DFT results

formula & space group & system & theory & remark & result \\
\hline
Mg2NiGa8 & Cmmm, No. 65 & - & HISS & - & DOS near EF (about ±0.4 eV) 0.289 states/eV per atom \\
PbO2 & Pnma & Cu substituting for Pb, 1 in 8 & HSE06 & - & DOS near EF (about ±0.4 eV) 0.041 states/eV per atom; spin polarization P close to the Fermi level 2.07 %; net spin magnetisation per cell 1 μB; maximum site-projected spin moment 0.515 μB \\
Cr3Ga4 & C2/m & Sb substituting for Cr (next to 5 Cr and 7 Ga), 1 in 18 & r2SCAN+rVV10 & doubtful: the cells may be in different spin or electronic states, so their differences needn't come from the stated change & DOS near EF (about ±0.4 eV) 0.527 states/eV per atom \\
HfTi4NbN6 & P3m1, No. 156 & - & HSE06 & - & DOS near EF (about ±0.4 eV) 0.323 states/eV per atom \\
CsVS3 & P-1, No. 2 & Ba_Cs, 16.7% Ba & r2SCAN & - & DOS near EF (about ±0.4 eV) 0.243 states/eV per atom; spin polarization P close to the Fermi level 80.71 %; net spin magnetisation per cell 7 μB; maximum site-projected spin moment 1.184 μB \\
Co3Si & P6_3/mmc, No. 194 & W_Co, 1 in 18 & r2SCAN & - & DOS near EF (about ±0.4 eV) 0.998 states/eV per atom \\
PtPd4InGe & P4/mmm, No. 123 & Ag_Pt, 1 in 4 & HSE06 & - & DOS near EF (about ±0.4 eV) 0.209 states/eV per atom \\
LaYMg2Cd4 & P4/mmm, No. 123 & - & r2SCAN & - & DOS near EF (about ±0.4 eV) 0.351 states/eV per atom; GH 27.02 GPa; E_Hill 69.75 GPa; C11 99.80 GPa; C12 22.52 GPa; C13 44.58 GPa \\
SrMg2Pd & Cmcm & - & HSE06 & - & DOS near EF (about ±0.4 eV) 0.468 states/eV per atom \\
Ti3Hf2C2N3 & R-3m & W substituting for Hf, 1 in 8 & PBEsol & - & DOS near EF (about ±0.4 eV) 0.327 states/eV per atom \\
Ti2TaRu4Al & R3m, No. 160 & neutral V_Ta, 32-atom cell & GAM & - & DOS near EF (about ±0.4 eV) 0.569 states/eV per atom \\
rock-salt scandium monoselenide & - & Re_Sc, 12.5% Re & r2SCAN & - & DOS near EF (about ±0.4 eV) 0.458 states/eV per atom \\
BaSrTiNbO6 & F-43m, No. 216 & Y_Sr, 1 in 4 & r2SCAN & doubtful: the k-mesh, or the interpolation on it, may be too coarse & DOS near EF (about ±0.4 eV) 0.243 states/eV per atom \\
Pd4Pt2CoAl2 & Cm, No. 8 & - & r2SCAN & doubtful: the run may have ended in a false, metastable or unconverged electronic or spin state & DOS near EF (about ±0.4 eV) 0.614 states/eV per atom; spin polarization P close to the Fermi level -49.93 % \\
Hf4GeSi & P4/mcc, No. 124 & Zr_Hf, 1 in 16 & PBEsol & - & DOS near EF (about ±0.4 eV) 0.467 states/eV per atom \\
GaAl3N3As & P3m1, No. 156 & neutral V_N (next to 1 Al and 3 Ga), 32-atom cell & mBEEF & - & DOS near EF (about ±0.4 eV) 0.123 states/eV per atom \\
La2Ni2GeP & Amm2, No. 38 & - & r2SCAN & - & DOS near EF (about ±0.4 eV) 0.626 states/eV per atom \\
Mo3VS3Te5 & P1, No. 1 & neutral S_i, 24-atom cell & r2SCAN+rVV10 & doubtful: the cells may differ in a second way, such as a distortion that only some of them made, so their differences needn't come from the stated change & DOS near EF (about ±0.4 eV) 0.303 states/eV per atom \\
MnCoAl2 & Fm-3m, No. 225 & neutral V_Co, 32-atom cell & GAM & - & DOS near EF (about ±0.4 eV) 0.731 states/eV per atom; spin polarization P close to the Fermi level -51.83 %; net spin magnetisation per cell 34.24 μB; maximum site-projected spin moment 3.482 μB \\
Ti5VC3 & Cmmm, No. 65 & Hf_V, 1 in 4 & r2SCAN+SOC & - & DOS near EF (about ±0.4 eV) 0.595 states/eV per atom \\
La2Pt4AlSi3 & C222, No. 21 & In_Si (4-fold site), 1 in 9 & r2SCAN & - & DOS near EF (about ±0.4 eV) 0.502 states/eV per atom \\
TaNb2Ge2 & P4/mbm, No. 127 & As_Ge, 1 in 12 & HSE06 & - & DOS near EF (about ±0.4 eV) 0.438 states/eV per atom \\
AuIn3SnSb & Pmm2, No. 25 & Bi_Sn, 1 in 4 & HSE06 & - & DOS near EF (about ±0.4 eV) 0.419 states/eV per atom \\
SrIr2Si2 & I4/mmm, No. 139 & - & r2SCAN-L & - & DOS near EF (about ±0.4 eV) 0.276 states/eV per atom \\